Computed values

GaN(10-10), with one NH2 on each top Ga and one H on each top N, band of the bend of NH bonded to three Ga (2 modes per cell) at the reacting site after the step N-H* + HfCl4 → N-HfCl3* + HCl, 1.0 nm² cell; DFT-PBEsol (remark: the product may have lower forms); intensity-weighted average harmonic wavenumber: 967 cm⁻¹
gas-phase dissociative electron attachment e⁻ + NiF(iPr-amd) → NiF + iPr-amd⁻, iPr-amd: N,N'-diisopropylacetamidinato; PBE0-D3(BJ)//ωB97X-D3(BJ) (remark: not checked against measurements); E$_{th}$ (thermochemical, 0 K): 2.20 eV
a single Ni adatom on bare wurtzite ZnO(10-10); r2SCAN+rVV10; nearest-neighbor O distance at the saddle point of the minimum-barrier hop: 1.92 angstrom; perpendicular height at the transition state for the most favourable hop, referenced to the clean surface's highest atom: 1.28 angstrom; Bader charge at the transition state of the lowest-barrier hop: 0.39 e; abs(m$_s$) of the adatom from Hirshfeld partitioning, saddle point of the lowest-barrier hop: 1.69 Bohr magnetons
In-Ga-Zn oxide (amorphous, 3:1:1 metal atomic ratio), In atom (bonded to 4 O; to 5 O without the defect; 2.55 Å from the defect) at an O vacancy (charge 0; the missing O was bonded to 2 In and 2 Zn; nearest metals Zn at 1.6 Å, Zn at 1.8 Å, In at 1.8 Å, In at 2.5 Å and Zn at 3.7 Å); DFT-r2SCAN (remark: such values missed their lab check, which had only other elements; a learned potential made the glass); ¹¹⁵In quadrupole coupling C_Q (eQV_zz/h): 245 MHz; quadrupole asymmetry parameter η: 0.64